- orthorhombic TcCaO3 [Pnma, orthorhombic], temperature: 600 K: r²SCAN frequency below which heat is carried in 100 nm grains (50%) 105 cm-1, frequency below which heat is carried in 100 nm grains (90%) 445 cm-1
- monoclinic CoSF [P2/m, monoclinic], temperature: 300 K: r²SCAN frequency below which heat is carried in 100 nm grains (50%) 114 cm-1, frequency below which heat is carried in 100 nm grains (90%) 231 cm-1
- willemite-type zinc germanate, temperature: 300 K: r²SCAN frequency below which heat is carried in 100 nm grains (50%) 59 cm-1, frequency below which heat is carried in 100 nm grains (90%) 137 cm-1
- Zn4MnOS4 [Cm], at 300 K: r²SCAN frequency below which heat is carried in 100 nm grains (50%) 62 cm-1, frequency below which heat is carried in 100 nm grains (90%) 140 cm-1